First-principles data

ZrCoAs [Pnma] / DFT (LDA) / formation energy: -1.01 eV/atom
CaMn$_{3}$C$_{4}$ [P-43m] / DFT-r2SCAN / formation energy: 0.50 eV/atom
Li$_{2}$CoO$_{2}$(O$_{2}$) [P-3m1] / r²SCAN+U / formation energy: -1.42 eV/atom
K2LiCuF6 [Fm-3m] / DFT-r2SCAN / formation energy: -2.63 eV/atom
Zr$_{5}$RuSb$_{3}$ [P6$_{3}$/mcm] / r²SCAN+rVV10 / formation energy: -0.74 eV/atom
Li$_{3}$BaCuSe$_{3}$ [Pmm2] / r²SCAN+rVV10 / formation energy: -1.40 eV/atom
BiMnS$_{2}$I [R3m] / r²SCAN+rVV10 / formation energy: -0.65 eV/atom
Be$_{2}$PN$_{3}$ [Cmc2$_{1}$] / DFT-r2SCAN / formation energy: -1.17 eV/atom
MgNi$_{2}$Pb [Fm-3m] / DFT-r2SCAN / formation energy: 0.02 eV/atom
beta-SbO$_{2}$ / r²SCAN+D3 / formation energy: -1.54 eV/atom; vs lab value: Sb2O4 (phase not stated): formation enthalpy = -209.8 kcal/mol (calorimetry)
PdSb2 [Pa-3] / DFT-PBE / formation energy: -0.34 eV/atom
KLuO$_{2}$ [R-3m] / DFT-r2SCAN / formation energy: -3.02 eV/atom
EuRu2 [Fd-3m] / DFT-r2SCAN / formation energy: 0.00 eV/atom
Li$_{3}$BeBrF$_{4}$ [R3m] / DFT-r2SCAN / formation energy: -2.91 eV/atom
K5I4 [C2/m] / r²SCAN+rVV10 / formation energy: -1.45 eV/atom
Ba2Mn4As2Te3 [I4/mmm] / r²SCAN+rVV10 / formation energy: -1.01 eV/atom
CaMn$_{3}$Pt$_{4}$O$_{12}$ [Im-3] / DFT-r2SCAN / formation energy: -1.28 eV/atom
Ta3Ni4Ir3Pt2 [C2/m] / DFT-r2SCAN / formation energy: -0.55 eV/atom
NaCuF$_{4}$ [P2$_{1}$/c] / DFT-PBE / formation energy: -1.89 eV/atom
TmMg$_{3}$ [P6$_{3}$/mmc] / DFT-PBE / formation energy: -0.03 eV/atom
Nb$_{9}$B$_{2}$C$_{7}$ [Cmmm] / DFT-r2SCAN / formation energy: -0.69 eV/atom
PmMg$_{4}$Zn$_{2}$ [Fmmm] / DFT-r2SCAN / formation energy: -0.14 eV/atom
PrMg3 [Fm-3m] / r²SCAN+rVV10 / formation energy: -0.15 eV/atom; vs lab value: formation enthalpy = -46.7 kJ/mol
TlAl$_{2}$PS$_{6}$ [I4/mcm] / r²SCAN+rVV10 / formation energy: -0.78 eV/atom